Computed values

[r2SCAN] K2La(NO3)5·2H2O (space group Fdd2, No. 43): K phonon band center = 112 cm^-1, La phonon band center = 130 cm^-1, N phonon band center = 940 cm^-1, H phonon band center = 1697 cm^-1, O phonon band center = 461 cm^-1
[r2SCAN] Cs4Zn3F10 (space group Cmce): Cs phonon band center = 66 cm^-1, Zn phonon band center = 187 cm^-1, F phonon band center = 237 cm^-1
[r2SCAN] Ca2Ge7O16 (space group P-4b2, No. 117): Ca phonon band center = 222 cm^-1, Ge phonon band center = 292 cm^-1, O phonon band center = 498 cm^-1
[r2SCAN] CaTaF7 (space group P21/m, No. 11): Ca phonon band center = 176 cm^-1, Ta phonon band center = 199 cm^-1, F phonon band center = 331 cm^-1